First-principles data

formula & symmetry & system & functional & remark & result & measured \\
\hline
HfO$_2$($\bar{1}$11) (monoclinic, clean surface) & - & one impact of a neutral 25 eV Ar atom, θ = 0° from the surface normal, impact parameter b = 0.80 Å (O, depth 1.2 Å) and 1.59 Å (Hf, depth 1.2 Å), T$_{slab}$ = 0 K, depth = 0 at the topmost host atom, negative above & r2SCAN molecular dynamics & one trajectory, not a mean & instantaneous slab kinetic energy (t = 218 fs) 9.20 eV; instantaneous slab kinetic energy (t = 260 fs) 8.52 eV & - \\
lone titanium (Ti) atom on free-standing pristine monolayer 1H-MoS$_2$, lattice stretched 4% in both in-plane directions & - & - & HSE06+rVV10 on r2SCAN+rVV10 geometries & not checked against measurements; may not be converged; assumes that the spin changes freely & energy barrier for passing through the monolayer from the landing site 0.76 eV & - \\
OSG (SiCOH) with a Si-CH$_2$-Si to Si-O-Si ratio of 1:3 (Si$_{32}$C$_{16}$O$_{48}$H$_{32}$ cell) & - & reaction Si-O + H2O → Si-OH + H-O of one molecule with one Si-O bond, at the TS for a typical Si–O bond with length 1.63 Å and Si–O–Si angle 145°, attacked Si having 2 O and 2 C neighbors, leaving O having 2 Si & r2SCAN+rVV10 & the glass is a bond-switching model & Bader charge on Si at the site of attack 3.00 e; net atomic charge of the leaving O from Bader analysis -1.49 e; Bader charge on the O atom of the molecule -1.39 e; net Bader charge on the transferring H 0.65 e & - \\
germanium (Ge) & - & pair made of a Ge vacancy and a Ge vacancy ($\mathrm{Vac_{Ge}}$–$\mathrm{Vac_{Ge}}$), at the measured lattice, charge -3, spin 1/2, about C1 symmetry, nucleus: Ge with 3 Ge at 2.49 to 2.53 Å, 4.29 Å from the atom with the most spin & PBEsol on HSE06 geometries & probably depends on the cell's size; sensitive to the k-mesh; rough, as it's sensitive to the k-mesh; the isotropic part lacks core polarization & isotropic component of the germanium-73 hyperfine tensor -1.70 MHz; b(⁷³Ge) (hyperfine tensor with A∥ = a + 2b) -0.55 MHz & - \\
CHCl⁻ + I dissociation channel of electron attachment to an isolated CHClI molecule & - & - & B2GP-PLYP-D3(BJ)//ωB97X-D3(BJ) & not checked against measurements & thermochemical reaction threshold ΔE(0 K) 1.18 eV & - \\
elemental silicon (Si) & - & substitutional Nb impurity ($\mathrm{Nb_{Si}}$) & G0W0 from r2SCAN + r2SCAN relaxation energies & less sure for a partly filled d or f shell; not converged with the cell's size; not checked against measurements & charge-state transition level (0/1+) referenced to the VBM 0.52 eV & Si (Fd-3m): defect level below the conduction band 0.62 eV (for Nb, donor, Nb implanted, junction space-charge techniques) \\
the aqueous cleavage of the Si-H bond of Si(SiH3)2(OH)-H (a cluster model of silicon) by OH⁻ & - & 3 further explicit waters, etchant at 1 mol/L, associative path & LC-ωPBE-D3(BJ)/SMD//B3LYP-D4 & this method missed its lab check & Gibbs free energy of the reactant complex relative to the separated reactants at 25 °C -9.2 kJ mol⁻¹; relative Gibbs energy of TS1 (Si-O formation, 25 °C, separated reactants taken as zero) 46.7 kJ mol⁻¹; Gibbs free energy of the intermediate (adduct) relative to the separated reactants at 25 °C 19.4 kJ mol⁻¹; Gibbs free energy of TS2 (Si–H cleavage and 2 H transfers) relative to the separated reactants at 25 °C 45.5 kJ mol⁻¹; ΔG$_{PC}$ relative to isolated reactants (T = 25 °C) -76.4 kJ mol⁻¹ & - \\
α-quartz SiO2 & P3221 & interstitial Pt, net spin 0 μB at charge 0 and 1 μB at charge -1 & r2SCAN & one charge is never the lowest (negative U); one vibration describes it poorly; from an extrapolated curve; such values missed their lab check & Huang–Rhys factor for lattice relaxation after the charge-state change 0 → -1, evaluated in charge state -1 160 & - \\
amorphous Si$_3$N$_4$ with 4.3×10¹⁴ cm⁻² NH$_2$ and 4.3×10¹⁴ cm⁻² NH & - & reaction NH2* + tBuCOOH → O2CtBu* + NH3 (tBuCOOH = pivalic acid), 1.16 nm² supercell & ωB97M-V//r2SCAN+rVV10 & not checked against measurements; its edge-sharing tetrahedra may be unusually reactive; one patch of a glass that a learned potential made; the slab has a lower form & E(adsorbed products) − E(separated reactants) -1.12 eV; reaction energy to the fully separated products, referenced to the separated reactants -0.71 eV; overall reaction energy, separated reactants to separated products (annealed surface) -0.85 eV; energy of desorption of the volatile product 0.41 eV & - \\
organosilicate glass (SiCOH) with one methyl group to three Si (modelled as Si30C10O55H30) & - & reaction Si-CH3 + HCl → Si-Cl + CH4 of one molecule with one Si-CH3 bond, at one 1.84 Å bond picked for a low transition state, with the attacked Si bonded to 3 O and 1 C, and the leaving C to 3 H and 1 Si at angles of 110°, 111° and 112° to the bond & rev-vdW-DF2 on r2SCAN+rVV10 geometries & barely checked against measurements; the glass is a bond-switching model; probably about 0.2 eV too low, to judge by coupled cluster on molecules & barrier height ΔE‡ relative to the infinitely separated molecule and glass 1.58 eV; transition-state energy above the molecule's lowest state beside the bond 1.96 eV & - \\
interstitial O in a heterostructure of amorphous HfO$_2$ between Ti$_3$AlC(001) electrodes & - & 1.2 angstrom from the electrode's outer atomic plane at interface no. 1, 7.2×10¹³ per square centimetre & LAK & one site in one model & Bader electron transfer from the defect to the electrode -1.10; Q$_{Bader}$(O) -1.51 e & - \\
HfCp(NMe2)3 adsorbed on bare Si0.5Ge0.5(100), with buckled dimers (p(2×2)) & - & coverage 0.82 per nm², reacted: split into HfC9H17N2 (on Ge) and C2H6N (on Si), 1 Hf-N bond opened & rev-vdW-DF2//r2SCAN+rVV10 & the same calculation in r2SCAN+rVV10 missed its lab check; one random arrangement of the alloy; other products may be lower & reactive adsorption energy relative to the gas-phase molecule (negative = exothermic) -2.29 eV & - \\